Simulation summary

PET-OMat-S (machine-learned potential) run on AlIn₂P₂Sb (space group I4mm) finished: K0 = 56 GPa
WC run on BrKNi₂P (space group I4mm), at 4 GPa finished: average volume per atom = 17.8 A^3/atom
PET-OMat-S (machine-learned potential) run on Ag₂CuIr₃ (space group P3m1) finished: minimum optical phonon frequency ω_min at the Γ point (imaginary modes negative) = 18.50 cm-1
r2SCAN meta-GGA run on IrNi (space group Pm3̄m), at 1.5 GPa finished: density of electronic states g(E) within roughly 0.2 eV on either side of the Fermi level = 1.008 states/eV per atom, Fermi velocity averaged over the Fermi surface = 4.524 10⁵ m/s